Computed values

Si(100)-(2×1) with F-saturated dimers (1 F on each dimer Si), recoil ejection of Si from the surface, Si kicked along the outward surface normal with 13.61 eV, bonded by 4 Si-Si bonds, 2.71 Å beneath the topmost atom, 1.18 nm² supercell, T = 0 K, single trajectory by r2SCAN molecular dynamics -> restoring force on Si at 55.36 fs 1.10 eV/Å, restoring force on Si at 67.39 fs 1.15 eV/Å, restoring force on Si at 78.66 fs 1.09 eV/Å, restoring force on Si at 93.81 fs 0.55 eV/Å, restoring force on Si at 110.54 fs 0.38 eV/Å